{"compound": "clean diamond(001)-2×1", "system": "neutral N atom on C's site, 1.01 nm² cell", "method": "r²SCAN+rVV10", "remark": "a carrier lies partly on the slab's underside; the reference's carrier lies at the surface, so it depends on that one's depth", "average distance from the nitrogen atom in the uppermost atomic layer to the host atoms bonded to it [Å]": 1.50, "average bond length between a N atom in the sixth atomic layer and its host neighbors [Å]": 1.56}